According to LAK + Boltzmann transport, hcp Ru(10-10) roughened by 0.25 monolayer of its own atoms on random lattice sites (mean of 2 samples, cut with its top layer 0.78 Å above the next, 92 Å² surface cell) (remark: the same calculation in r2SCAN missed its lab check) has a surface diffuseness 1 − p (0 = fully specular) of 0.848, a surface-scattering contribution to the resistivity–thickness product per surface, thick-film limit, averaged over current directions of 5.74 μΩ cm nm, a one surface's contribution to (ρ − ρ0)d in a thick film with current along [1-210] of 7.76 μΩ cm nm and a one surface's contribution to (ρ − ρ0)d in a thick film with current along [0001] of 3.72 μΩ cm nm. According to PBEsol + Boltzmann transport, Al-terminated CsCl-type RuAl(210) with a flat, clean surface (primitive surface cell) (remark: the same calculation in r2SCAN missed its lab check on pure metals) has a surface diffuseness 1 − p (0 = fully specular) of 0.575, a surface-scattering contribution to the resistivity–thickness product per surface, thick-film limit, averaged over current directions of 5.81 μΩ cm nm, a one surface's contribution to (ρ − ρ0)d in a thick film with current along [001] of 1.28 μΩ cm nm, a one surface's contribution to (ρ − ρ0)d in a thick film with current along [1-20] of 10.35 μΩ cm nm, a surface diffuseness 1 − p of the unrelaxed structure (0 = fully specular) of 0.593 and a resistivity increase due to surface scattering times film thickness, per surface, for thick films with specularity set to zero of 10.11 μΩ cm nm. According to LAK + Boltzmann transport, fcc Rh(210) slab with a clean, flat surface (primitive surface mesh) (remark: the same calculation in r2SCAN missed its lab check) has a surface diffuseness 1 − p (0 = fully specular) of 0.902, a surface-scattering contribution to the resistivity–thickness product per surface, thick-film limit, averaged over current directions of 5.64 μΩ cm nm, a one surface's contribution to (ρ − ρ0)d in a thick film with current along [001] of 6.08 μΩ cm nm, a one surface's contribution to (ρ − ρ0)d in a thick film with current along [1-20] of 5.19 μΩ cm nm, a surface diffuseness 1 − p of the unrelaxed structure (0 = fully specular) of 0.897 and a resistivity increase due to surface scattering times film thickness, per surface, for thick films with specularity set to zero of 6.25 μΩ cm nm.